HSE gives VZn3 (Fm-3m) a calculated energy gap of 0.0 eV. GGA-PBEsol gives TiVMoRuN2 (C2) (remark: doubtful: it relaxed to a cell whose proportions differ from the given one's by over 8%) a calculated energy gap of 0.0 eV. PET-OMat-S (machine-learned potential) gives scandium rhodium phosphide (Sc6RhP2) (P-62m) an arithmetic mean of the Voigt and Reuss shear moduli of 35.57 GPa, a Young's modulus (Voigt–Reuss–Hill average) of 93.75 GPa, an elastic constant C11 of 127.7 GPa, an elastic constant C12 of 74.03 GPa, an elastic constant C13 of 67.99 GPa and an elastic constant C33 of 103.0 GPa. r2SCANh predicts that In3Ga2P3As2 (Imm2) has a calculated energy gap of 1.3 eV. WC predicts that cesium sodium cadmium fluoride (Cs2NaCdF6) (Fm-3m) (under biaxial strain of +1.2% in the (001) plane) has a calculated energy gap of 0.0 eV. HSE gives Au2Pt intermetallic (Immm) (remark: without LO-TO splitting) an ω_max(Γ) of 137 cm^-1. r2SCAN+D3(BJ)-ATM gives calcium oxide (CaO2) (C2/c) an atomic volume of 12 Å^3/atom. DFT-LDA gives VRu2Ga (Fm-3m) an atomic volume of 13 Å^3/atom. GGA-PBEsol predicts that ordered NbSe0.5S0.5 (Pmm2) has a density of states within about 0.4 eV of the Fermi energy of 0.596 states/eV per atom, a max. Γ phonon freq. (computed cell) of 373.3 cm^-1 and a mixing energy relative to NbS and NbSe in the P-6m2 structure of -9.169 meV per atom. r2SCAN+rVV10 gives zinc iodide (ZnI2) (P-3m1) an atomic volume of 32 Å^3/atom. HSE predicts that Ba2CN2BrCl (Cm) has a transverse wave speed c_T in a polycrystalline solid of 1.734 km s⁻¹ and a Debye temperature from elastic constants of 195.7 K. PBEsol+SOC gives cesium molybdenum fluoride (Cs2MoF5) (P4/mmm) (remark: not the ground state) a largest on-site spin moment of 2.493 Bohr magnetons and a magnitude of the largest atomic orbital magnetic moment of 0.069 Bohr magnetons.